First-principles data

compound  symmetry  case  method  remark  result
SrNi₂P₂  I4/mmm  -  mBEEF  -  mean density of states in a window of roughly ±0.2 eV centred on EF 0.581 states/eV per atom
C2H6Se6  P21/c  -  MS1  doubtful: it includes the strain energy of another functional's geometry  formation enthalpy 0.24 eV per atom
Bi2S2Te  I4/mmm  -  r2SCAN  -  V/N 27.9 Å3/atom
Y₂Sc₂BiTe₃  Cmmm  -  vdW-DF-cx  -  V/N 27.3 Å3/atom
MnFe₅CoGe  P2/m  +3% biaxial strain in the (100) plane, other dimensions held  HISS  doubtful: the cells may be in different spin or electronic states, so their differences needn't come from the stated change  magnetic moment 2.58 μB per atom
Fe₃Ni  P2/m  +2% uniaxial strain along [100]  LDA (VWN)  -  calculated E_gap 0.00 eV
HfNi₃Si₄  Pm  -4.5% biaxial strain in the (010) plane  HSE06  -  mean density of states in a window of roughly ±0.2 eV centred on EF 0.314 states/eV per atom
Pb₃S₂Br₂  C2/m  -  MS1  -  electron band mass 0.34 mₑ